Computed values

cubic SrO (Fm-3m), decohesion between adjacent (110) planes, interlayer spacing 1.82 Å at the cut, mixed Sr/O termination on both faces / r2SCAN meta-GGA / decohesion stress at 1.05 Å opening without atomic relaxation 15.0 GPa / decohesion stress at 1.4 Å opening without atomic relaxation 11.8 GPa / decohesion stress at 1.9 Å opening without atomic relaxation 7.50 GPa / decohesion stress at 2.6 Å opening without atomic relaxation 3.56 GPa / decohesion stress at 3.6 Å opening without atomic relaxation 1.13 GPa